Q: What does PBEsol give for SrCa2CuSi2O8 in P-3m1?
A: The E_f is -2.7 eV/atom.